Simulation summary

DFT-PBEsol run on iron nickel boride (FeNiB) [Ima2] finished: magnetization M = 0.7 μB per atom
DFT (r2SCAN) run on copper tantalum oxide (CuTa2O6) [P-1], (001) surface plane, 17.8 Å thick film (remark: not the ground state) finished: magnetization M = 0.1 μB per atom
r2SCAN+D3(BJ)-ATM run on barium strontium rhodium oxide (BaSr2RhO5) [Immm], (010) surface plane, 8.9 Å thick film finished: magnetization M = 0.1 μB per atom
DFT-PBEsol run on manganese iron sulfide (MnFeS3) [P2_1/m], (010) surface plane, 6.5 Å thick film (remark: doubtful) finished: magnetization M = 0.3 μB per atom
mBEEF run on L12 DyAl3 finished: magnetization M = 1.1 μB per atom
PBEsol+SOC run on uranium copper germanide (UCu2Ge2) [I4/mmm], (100) surface plane, 7.9 Å thick film finished: magnetization M = 0.5 μB per atom
hybrid DFT (HSE06) run on strontium cobalt rhenium oxide (Sr2CoReO6) [P2_1/c], (010) surface plane, 5.5 Å thick film (remark: not the ground state) finished: magnetization M = 0.2 μB per atom
hybrid DFT (HSE06) run on DyAlO3 perovskite(001), 10.3 Å thick film finished: magnetization M = 1.0 μB per atom
hybrid DFT (HSE06) run on Ti-Cu-Zn compound Ti4CuZn, film, in (110) orientation,, roughly 10 Å in thickness, outermost Cu sites occupied by Au finished: magnetization M = 0.4 μB per atom
DFT-PBEsol run on silver tin chromium selenide (AgSnCrSe3) [Cmcm], (110) surface plane, 10.8 Å thick film finished: magnetization M = 0.5 μB per atom
hybrid DFT (HSE06) run on TaRuFeAl [F-43m], (110) surface, 8.5 Å film finished: magnetization M = 0.2 μB per atom
DFT-PBEsol run on Nb-Fe-Ga compound Nb2FeGa3 [P6_3/mmc] finished: magnetization M = 0.2 μB per atom
DFT-PBEsol run on MnFe4 [Fmmm], (010) surface, 3.9 Å film (remark: doubtful) finished: magnetization M = 1.8 μB per atom
PBEsol+SOC run on Ti-Fe-Pt compound Ti2Fe3Pt4 [C2/m], (001) surface plane, 7.7 Å thick film finished: magnetization M = 0.9 μB per atom
N12 run on iron nickel germanide (FeNiGe) [P6_3/mmc] (remark: not the ground state) finished: magnetization M = 0.7 μB per atom
DFT-PBEsol run on Y2MnAsO8(100) [I-4m2], 7.1 Å thick film finished: magnetization M = 0.2 μB per atom
TM run on Cr-Rh-Pt compound Cr2Rh3Pt4 [C2/m], (100) surface plane, 8.1 Å thick film (remark: not the ground state; doubtful) finished: magnetization M = 0.4 μB per atom
DFT (LDA) run on Rh-Co-Al compound Rh3CoAl4 [P4/mmm] finished: magnetization M = 0.0 μB per atom
DFT-PBEsol run on V2Cr2Al5 [Immm] finished: magnetization M = 0.2 μB per atom
DFT-PBEsol run on Ni4Al [Imma], (001) surface, 5.9 Å film finished: magnetization M = 0.2 μB per atom
WC run on Co2Ni3Al2 [C2/m], (110) surface, 9.8 Å film finished: magnetization M = 0.4 μB per atom
hybrid DFT (HSE06) run on Co-Pt compound Co2Pt [Pnma], (100) surface plane, 7.7 Å thick film (remark: doubtful: the cells may be in different spin or electronic states, so their differences needn't come from the stated change) finished: magnetization M = 1.5 μB per atom
TM run on Hf-Mn-Fe compound Hf5MnFe4 [P4/mmm] finished: magnetization M = 0.0 μB per atom
hybrid DFT (HSE06) run on Mn-Co compound MnCo3 [I4/mmm], (100) surface plane, 6.9 Å thick film finished: magnetization M = 2.4 μB per atom